Compound & System & Method & Remark & Result \\
\hline
barium and tungsten co-doped o-HfO2 (Pbcn), dopant contents 6.25% Ba and 6.25% W of cation sites & σ = 0, single SQS configuration, Hf28Ba2W2O64 & DFT (LDA) & not checked against measurements & shortest lattice parameter of the pseudocubic cell 4.964 Å; intermediate-length cell edge in the pseudocubic setting 5.101 Å; longest edge of the pseudocubic cell 5.523 Å \\
zinc blende AlN co-doped with 16.7% Be and 16.7% Sn on the cation sites & σ = 0, single SQS configuration, Al32Be8Sn8N48 & DFT (r2SCAN) & not checked against measurements & energy above the wurtzite phase 9.2 meV per formula unit \\